DFT results

## orthorhombic VTi4B6 in #65
r2SCAN meta-GGA results
absorption of a small sphere in water (400 to 700 nm): 14 μm²/μm³
absorption of a small sphere in water (700 to 1350 nm): 5.1 μm²/μm³

## tetragonal Al4PdGe in #141
r2SCAN meta-GGA results
absorption of a small sphere in water (400 to 700 nm): 7.6 μm²/μm³
absorption of a small sphere in water (700 to 1350 nm): 3.2 μm²/μm³

## Y6TeSe3S2 in C2/m
r2SCAN meta-GGA results
absorption of a small sphere in water (400 to 700 nm): 45 μm²/μm³
absorption of a small sphere in water (700 to 1350 nm): 7.2 μm²/μm³

## orthorhombic RaAsF in #63
r2SCAN+rVV10 results
absorption of a small sphere in water (400 to 700 nm): 12 μm²/μm³
absorption of a small sphere in water (700 to 1350 nm): 4.1 μm²/μm³

## tetragonal Sn4CuIr3Sr2 in #115
r2SCAN meta-GGA results
absorption of a small sphere in water (400 to 700 nm): 27 μm²/μm³
absorption of a small sphere in water (700 to 1350 nm): 5.6 μm²/μm³

## monoclinic Bi2In in #11
r2SCAN+rVV10 results
absorption of a small sphere in water (400 to 700 nm): 12 μm²/μm³
absorption of a small sphere in water (700 to 1350 nm): 3.0 μm²/μm³

## Rh2Ir7Pt in P-1
r2SCAN meta-GGA results
absorption of a small sphere in water (400 to 700 nm): 6.9 μm²/μm³
absorption of a small sphere in water (700 to 1350 nm): 1.7 μm²/μm³

## orthorhombic IrCaGe in #62
r2SCAN meta-GGA results
absorption of a small sphere in water (400 to 700 nm): 18 μm²/μm³
absorption of a small sphere in water (700 to 1350 nm): 6.9 μm²/μm³

## orthorhombic AlNiY2Si in #44
r2SCAN meta-GGA results
absorption of a small sphere in water (400 to 700 nm): 19 μm²/μm³
absorption of a small sphere in water (700 to 1350 nm): 4.9 μm²/μm³

## rhombohedral In (indium) in #166
r2SCAN meta-GGA results
absorption of a small sphere in water (400 to 700 nm): 6.4 μm²/μm³
absorption of a small sphere in water (700 to 1350 nm): 2.3 μm²/μm³

## Ti2CrCoRh2Al2 in P-4m2
r2SCAN meta-GGA results
absorption of a small sphere in water (400 to 700 nm): 8.9 μm²/μm³
absorption of a small sphere in water (700 to 1350 nm): 3.3 μm²/μm³

## tetragonal Bi4Ag3SrBa2 in #115
r2SCAN+rVV10 results
absorption of a small sphere in water (400 to 700 nm): 15 μm²/μm³
absorption of a small sphere in water (700 to 1350 nm): 8.9 μm²/μm³

## Cs2HgCl in Cmcm
r2SCAN+rVV10 results
absorption of a small sphere in water (400 to 700 nm): 12 μm²/μm³
absorption of a small sphere in water (700 to 1350 nm): 24 μm²/μm³

## tetragonal Al2CuRh4Fe in #123
r2SCAN meta-GGA results
absorption of a small sphere in water (400 to 700 nm): 13 μm²/μm³
absorption of a small sphere in water (700 to 1350 nm): 4.4 μm²/μm³

## orthorhombic InIr5Sc6 in #71
r2SCAN meta-GGA results
absorption of a small sphere in water (400 to 700 nm): 22 μm²/μm³
absorption of a small sphere in water (700 to 1350 nm): 4.2 μm²/μm³

## ThIrBC in P4/nmm
r2SCAN meta-GGA results
absorption of a small sphere in water (400 to 700 nm): 12 μm²/μm³
absorption of a small sphere in water (700 to 1350 nm): 5.4 μm²/μm³

## tetragonal Ir2PrGe2 in #129
r2SCAN meta-GGA results
absorption of a small sphere in water (400 to 700 nm): 18 μm²/μm³
absorption of a small sphere in water (700 to 1350 nm): 5.4 μm²/μm³

## NbS2 in R-3m
r2SCAN+rVV10 results
absorption of a small sphere in water (400 to 700 nm): 22 μm²/μm³
absorption of a small sphere in water (700 to 1350 nm): 7.5 μm²/μm³

## orthorhombic PrTe2Se in #63
r2SCAN+rVV10 results
absorption of a small sphere in water (400 to 700 nm): 30 μm²/μm³
absorption of a small sphere in water (700 to 1350 nm): 1.1 μm²/μm³

## monoclinic CuSc3Si3 in #12
r2SCAN meta-GGA results
absorption of a small sphere in water (400 to 700 nm): 14 μm²/μm³
absorption of a small sphere in water (700 to 1350 nm): 7.0 μm²/μm³

## La3SbP2 in Immm
r2SCAN+rVV10 results
absorption of a small sphere in water (400 to 700 nm): 11 μm²/μm³
absorption of a small sphere in water (700 to 1350 nm): 4.8 μm²/μm³

## NiRuIr in Imm2
r2SCAN meta-GGA results
absorption of a small sphere in water (400 to 700 nm): 6.7 μm²/μm³
absorption of a small sphere in water (700 to 1350 nm): 1.8 μm²/μm³

## orthorhombic MoSi in #62
r2SCAN meta-GGA results
absorption of a small sphere in water (400 to 700 nm): 10 μm²/μm³
absorption of a small sphere in water (700 to 1350 nm): 3.0 μm²/μm³

## Ti6PtC4 in Cmcm
r2SCAN meta-GGA results
absorption of a small sphere in water (400 to 700 nm): 13 μm²/μm³
absorption of a small sphere in water (700 to 1350 nm): 6.0 μm²/μm³